First-principles data

| compound | system | functional | remark | A<sub>iso</sub>(¹¹⁵In) [MHz] | smallest-magnitude eigenvalue of the In-115 hyperfine matrix [MHz] | principal value of A(¹¹⁵In) with the second-largest magnitude [MHz] | principal value of A(¹¹⁵In) with the largest magnitude [MHz] |
|---|---|---|---|---|---|---|---|
| InGaZnO<sub>4</sub> in a low-density amorphous state at 5.53 g/cm³ | In atom (neighbours O at 2.14, 2.19, 2.19, 2.23, 2.32 and 2.33 Å; nearest metal Zn at 3.04 Å; 4.88 Å from the defect) at an O vacancy (charge +1; the missing O was bonded to 3 In; nearest metals In at 1.9 Å, In at 2.0 Å, In at 2.6 Å, Ga at 2.9 Å and In at 3.1 Å) | HSE06 on r2SCAN geometries | not checked against measurements; a learned potential made the glass; this method's Ga and In couplings were 30 to 70% too small in two measured radicals; the isotropic part lacks core polarization; this form is never the stable one in HSE06 | 77.6 | 76.0 | 76.3 | 80.6 |